Computed values

When the gas-phase protolysis Cu(iPr-amd) + HN(CH3)2 → Cu(N(CH3)2) + HiPr-amd (HiPr-amd: N,N'-diisopropylacetamidine, iPr-amd: N,N'-diisopropylacetamidinate) is calculated with PBE0-D3(BJ)//ωB97X-D3(BJ) (remark: the same calculation in ωB97M-V missed its lab check on transition metals' reaction enthalpies), the ΔHr(T = 298 K) is 75.6 kJ mol⁻¹.
We ran PBE0-D3(BJ)//ωB97X-D3(BJ) on the bimolecular gas-phase exchange SiHCl3 + Ga(CH3)3 → SiHCl2CH3 + Ga(CH3)2Cl (remark: not checked against measurements) and found that its ΔHr(T = 298 K) is -73.4 kJ mol⁻¹.
When the bimolecular gas-phase exchange IrH3F3 + AlH3 → IrH4F2 + AlH2F is calculated with r²SCAN-D4//ωB97X-D3(BJ) (remark: not checked against measurements; a species has a lower, rearranged form; strong spin-orbit coupling is left out; a species is a high-lying quartet, not what would really form), the ΔHr(T = 298 K) is -180.4 kJ mol⁻¹.
When gas-phase abstraction from Ta(CH3O)5 by atomic fluorine to form Ta(CH3O)4(HCHO) and HF is calculated with PBE0-D3(BJ)//ωB97X-D3(BJ) (remark: the same calculation in ωB97M-V missed its lab check on transition metals' reaction enthalpies), the ΔHr(T = 298 K) is -173.5 kJ mol⁻¹.